Crystal, Symmetry, Functional, Result
NiMnS4, C2/m, r2SCAN+rVV10, mean phonon frequency (Ni) 239 cm-1; mean phonon frequency (Mn) 225 cm-1; mean phonon frequency (S) 259 cm-1
AgCu2SiF8, P-1, r2SCAN, mean phonon frequency 293 cm-1; Debye temperature of the mean phonon frequency 561 K; widest phonon gap 156 cm-1; zero point energy 54.4 meV/atom; isochoric specific heat at 298 K 0.589 J/(g K)
TcCl3, R-3m, r2SCAN+rVV10, mean phonon frequency 210 cm-1; Debye temperature of the mean phonon frequency 403 K; widest phonon gap 26 cm-1; zero point energy 39.0 meV/atom; isochoric specific heat at 298 K 0.442 J/(g K)
MgZn4S5, P3m1, r2SCAN, mean phonon frequency (Mg) 279 cm-1; mean phonon frequency (Zn) 148 cm-1; mean phonon frequency (S) 265 cm-1
Ag2GaAlSe4, I-4, r2SCAN+rVV10, mean phonon frequency (Ag) 74 cm-1; mean phonon frequency (Ga) 175 cm-1; mean phonon frequency (Al) 311 cm-1; mean phonon frequency (Se) 154 cm-1
LaGaSe2, Cm, r2SCAN+rVV10, mean phonon frequency (La) 115 cm-1; mean phonon frequency (Ga) 132 cm-1; mean phonon frequency (Se) 136 cm-1
KBa4Bi3O, I4/mcm, r2SCAN+rVV10, mean phonon frequency (K) 107 cm-1; mean phonon frequency (Ba) 83 cm-1; mean phonon frequency (Bi) 64 cm-1; mean phonon frequency (O) 273 cm-1
Li3CuO3, P4_2/mnm, r2SCAN, mean phonon frequency (Li) 434 cm-1; mean phonon frequency (Cu) 278 cm-1; mean phonon frequency (O) 437 cm-1
Ag2FeScO4, P-3m1, r2SCAN+U, mean phonon frequency (Ag) 112 cm-1; mean phonon frequency (Fe) 222 cm-1; mean phonon frequency (Sc) 291 cm-1; mean phonon frequency (O) 431 cm-1
Ti2Sn3O10, Cmm2, r2SCAN, mean phonon frequency (Ti) 283 cm-1; mean phonon frequency (Sn) 209 cm-1; mean phonon frequency (O) 455 cm-1
Ti(SO4)2 (titanium(IV) sulfate), R3, r2SCAN, mean phonon frequency (Ti) 313 cm-1; mean phonon frequency (S) 669 cm-1; mean phonon frequency (O) 502 cm-1
Na2Co(SeO4)2·2H2O, P-1, r2SCAN+U, mean phonon frequency (Na) 158 cm-1; mean phonon frequency (Co) 198 cm-1; mean phonon frequency (H) 1695 cm-1; mean phonon frequency (Se) 334 cm-1; mean phonon frequency (O) 442 cm-1